compound; space group; case; functional; remark; result; experimental value
Lu4Zr3O12; P-1; -; r²SCAN; -; calculated smallest valence-to-conduction band separation at the same k-point 4.64 eV; -
FeGaO4; P21/c; -; r²SCAN; -; "shear elastic modulus 108 GPa; elastic modulus 276 GPa"; -
(001) stannite CdCu2GeTe4 surface; -; -; RPBE; -; DFT (RPBE) adsorption energy for H* 0.96 eV; -
TcNi2; Immm; (015) surface, no spin; r²SCAN; -; surface energy per unit area 2.7 J m⁻²; -
PtTe2; P-3m1; -; rev-vdW-DF2; -; formation energy -0.4 eV atom⁻¹; formation enthalpy -14 kcal/mol (298 K)
Fe2MgO6; P-31m; -; r²SCAN; -; net magnetization 0.0 μB/atom; -
B27 HfB; -; -; r²SCAN; -; "shear elastic modulus 174 GPa; elastic modulus 406 GPa"; -
(201) CrSi surface; P213; -; r²SCAN; -; surface energy per unit area 1.9 J m⁻²; -
LiTmMo2O8; P2/c; (100) surface, another cut; r²SCAN; perhaps lowered by a distortion; surface energy per unit area 0.6 J m⁻²; -
Hf4GeC2; Cmcm; -; r²SCAN+rVV10; -; average volume per atom 15 Å³/atom; -
ZrTi5C3; C2/m; dilute Co solute; r²SCAN; -; "dissolution energy of cobalt 0.78 eV; solution energy of Co at the solubility limit 1.60 eV; ΔV per Co atom 10.1 Å3"; -
CdGeP2 chalcopyrite; -; -; r²SCAN; -; optical dielectric constant calculated with r2SCAN 10.73; electronic permittivity 9.85 (chalcopyrite)
(201) MgY2Ge2 surface; P4/mbm; -; r²SCAN; -; E_vac − EF 3.7 eV; -
Pt2Si; I4/mmm; -; r²SCAN; -; "D_calc 15.00 g cm⁻³; decomposition energy (negative if stable) -72 meV per atom; cohesive energy per atom 6.09 eV atom⁻¹; total DOS at the Fermi energy 0.23 per eV per atom"; density 15.196 g/cm³ (α, ZrH2 type, at 34 at.% Si, X-ray density)
(001) scheelite-type MoBaO4 surface; -; -; r²SCAN+U+rVV10; -; valence band maximum below the vacuum level 7.1 eV; -
ordered In0.75Ga0.25Sb; P-43m; -; r²SCAN+rVV10; -; "D_calc 5.66 g cm⁻³; decomposition energy (negative if stable) 12 meV per atom; cohesive energy per atom 2.96 eV atom⁻¹"; -
(01-18) Ti5Si2C3 MAX phase surface; -; -; r²SCAN; -; E_vac − EF 3.4 eV; -
Hg27S26Br; F-43m; -; HSEsol; -; formation energy -0.3 eV atom⁻¹; -
WFe2O6; P42/mnm; -; HSE; -; "maximum on-site magnetic moment 4.03 Bohr magnetons; spontaneous magnetization 0.00 T; lowest energy among non-FM spin configurations, referenced to FM -89 meV per magnetic atom"; -
KFeO2; Immm; neutral O vacancy; r²SCAN+U; -; vacancy-induced Δμ_tot 0.00 Bohr magnetons; -
HfNbC; Pmn21; (011) surface; r²SCAN; -; surface energy per unit area 2.6 J m⁻²; -
K2Au3; Immm; -; r²SCAN; -; "shear elastic modulus 17 GPa; elastic modulus 44 GPa"; -
orthorhombic Nb2Ni4O9; Pbcn; -; r²SCAN+U; -; formation energy -2.1 eV atom⁻¹; -
WCa2O5; P21/c; -; r²SCAN+U, harmonic; -; "lowest optical phonon frequency at Γ from r2SCAN+U (negative if imaginary) -88 cm^-1; highest zone-centre mode frequency from r²SCAN+U, neglecting LO–TO splitting 877 cm^-1; lowest vibrational frequency among modes that double the unit cell (r2SCAN with Hubbard U, negative for an unstable mode) -74 cm^-1; largest imaginary phonon frequency (r2SCAN+U, reported as negative, 0 if none) -88 cm^-1; upper limit of the r²SCAN+U phonon spectrum 878 cm^-1"; -
FeCdO3; Pnma; -; r²SCAN; -; "D_calc 6.88 g cm⁻³; decomposition energy (negative if stable) 16 meV per atom; cohesive energy per atom 4.20 eV atom⁻¹; total DOS at the Fermi energy 0.08 per eV per atom"; -
(100) LaSbO4 surface; P21/c; -; r²SCAN; -; surface energy per unit area 0.9 J m⁻²; -
hexagonal GaTe; P63/mmc; -; HSE06+D3; -; net magnetization 0.0 μB/atom; -
(11-22) Sn3Hf5 surface; P63/mcm; -; r²SCAN; -; E_vac − EF 4.0 eV; -
Ir2RaO6; P-31m; neutral vacancy on the O sublattice (V_O); r²SCAN; -; vacancy-induced Δμ_tot 0.00 Bohr magnetons; -
ZnPrCsTe3; Cmcm; -; the study of doping limits (r²SCAN, against HSE06's band edges); -; "n-type doping limit below the CBM 0.29 eV; p-type dopability limit above the valence band edge -0.31 eV"; -
YAsP4; P21/m; -; r²SCAN+rVV10; -; net magnetization 0.0 μB/atom; -
SnPd3La4; Pmm2; interstitial Cl (Cl_i); r²SCAN; -; "interstitial chlorine binding energy 2.36 eV; partial atomic volume of a single added Cl atom 22.5 Å3; Δμ_tot of the cell upon incorporation of a single Cl atom 0.00 Bohr magnetons"; -